Calculated properties

Calculations on Al₃CaMgPSi₃Sr (Pm, #6) with r2SCAN yield a calculated band-gap energy of 0.08 eV. Calculations on HfTiGe4 (F222) (spin-orbit: if heavy) with the Boltzmann equation for a metal (on r²SCAN's electron-phonon coupling, with PBEsol's spin-orbit correction) yield a ρ_ph(300 K) of 16.48 μΩ·cm, a minimum over directions of the phonon-limited resistivity ρ at 300 K (r2SCAN, with SOC correction if any) of 15.44 μΩ·cm, a resistivity along the most resistive direction divided by that along the least resistive (r²SCAN, any spin-orbit correction included) of 1.16, an electron MFP at 300 K (r²SCAN, incl. SOC correction if any) of 9.2 nm, an electron transport relaxation time τ_tr at 300 K (Drude model, r2SCAN, incl. any SOC correction) of 10.5 fs and a line resistivity at 8 nm linewidth and 300 K (square cross-section, r2SCAN with any spin-orbit coupling correction) of 29.2 μΩ·cm. With HSE06, we obtain for La4Al2O9 (P21/c) a calculated smallest direct gap of 5.77 eV, a calculated density of 5.30 g/cc and an energy relative to competing phases of -7 meV atom⁻¹. Calculations on BIr₆Zn₂ (Fm3̄m, #225) with r2SCAN yield a calculated density of 17.53 g/cc, an energy relative to competing phases of 116 meV atom⁻¹, an E_coh of 5.82 eV atom⁻¹ and a N(E_F) of 0.69 per eV per atom.